Computed values

optB86b-vdW predicts that a ZrSSe (Se-Zr-S from the bottom) on HfSe2 bilayer with the HfSe2 layer on AbC and the ZrSSe layer on CbA sites (sites lettered from the bottom, anions in capitals, strained to a common lattice) (remark: not checked against measurements) has a change in electrostatic potential from the bottom vacuum to the top vacuum of 9.5 mV. PBEsol on rescaled r²SCAN geometries predicts that the Si-O pair (Si on Al's site and O off-centre on a vacant Ni site) in AlNi [Pm-3m] (CsCl type structure, 108-site supercell, 3.29 Å apart, on lattice sites 2.48 Å apart, sharing no host neighbours, O beside 4 Al and 1 Ni) (remark: not checked against measurements; may include binding to the vacancy beside O) has an E_bind (> 0 attractive, < 0 repulsive) of -0.021 eV. ωB97M-V//ωB97X-D3(BJ) gives the product complex of the gas-phase protolysis Sc(Me-amd)Cp2 + HCl → ScCp2Cl + HMe-amd (singlet; HMe-amd: N,N'-dimethylacetamidine, Me-amd: N,N'-dimethylacetamidinate) (remark: not checked against measurements) a H − H(separated reactants) at 298 K of -135.9 kJ/mol. LAK on r²SCAN geometries gives an O atom (bonded to 3 Ga; 3.15 Å from the defect) at interstitial H (charge +1; as a hydroxyl; nearest metals Ga at 2.5 Å, Ga at 2.5 Å, Ga at 2.7 Å, Ga at 2.9 Å and Ga at 3.1 Å) in Ga2O3 with an amorphous structure (remark: such values missed their lab check; a learned potential made the glass) a ¹⁷O quadrupole coupling C_Q (eQV_zz/h) of 5.13 MHz.